First-principles data

1. Zr3Ti5N8 (F222), B replacing N (site 2 of 5), 1 out of 16: TM near-Fermi-level density of states (DOS, window half-width ≈ 0.4 eV) 0.408 states/eV per atom
2. VMo2TaS8 (Imm2), neutral S vacancy (site 3 of 4), 24-atom cell, from the pure elements: DFT-LDA (remark: doubtful: it includes the strain energy of another functional's geometry) formation enthalpy 3.83 eV
3. SrMo15 (Cmmm), mid pair: r²SCAN+D3(BJ)-ATM near-Fermi-level density of states (DOS, window half-width ≈ 0.4 eV) 0.639 states/eV per atom
4. Ba4Au3, film with its surfaces parallel to the (10-11) planes, ~9 Å thick, outermost Ba replaced by Sr: GGA-PBEsol near-Fermi-level density of states (DOS, window half-width ≈ 0.2 eV) 0.997 states/eV per atom